rev-vdW-DF2 predicts that the CHCHCHCH + O → CHCHCHC + OH reaction with all species adsorbed on Ru(0001) (remark: this method missed its lab check) has a reaction barrier referenced to the separately adsorbed reactants of 1.47 eV.

RPBE//rev-vdW-DF2 gives the reaction Mo((CH3)3CN)* + O* → Mo(CH3C(CH2)(CH3)N)* + OH* on Mo(321) a reaction barrier referenced to the separately adsorbed reactants of 1.97 eV.

r2SCAN+rVV10//rev-vdW-DF2 predicts that the reaction acac* + HI* → Hacac* + I* on Ir(111) (Hacac: acetylacetone (enol), acac: acetylacetonate) (remark: the same calculation in rev-vdW-DF2 missed its lab check; the path may rise further; only an estimate, as no saddle converged) has a reaction barrier referenced to the separately adsorbed reactants of 0.71 eV.

RPBE//rev-vdW-DF2 gives the Rh(CH2CHCH2)2 + H → Rh(CH2CHCH2) + CH3CHCH2 reaction with all species adsorbed on Rh(111) (remark: the saddle is only one stage's, and another may be higher; DFT didn't follow the whole path) a reaction barrier referenced to the separately adsorbed reactants of 0.78 eV.

r2SCAN+rVV10//rev-vdW-DF2 gives the reaction Ti(C2H5)CpCl2* + H* → TiCpCl2* + C2H6* on Al-terminated Al3Ti(110) (remark: the same calculation in rev-vdW-DF2 missed its lab check; a bond is so stretched that an adsorbate may be little more than its pieces; the barrier may be far too high, as the path may not begin at the reactant's lowest pose; the path may not begin at the reactant's pose) a reaction barrier referenced to the separately adsorbed reactants of 0.95 eV.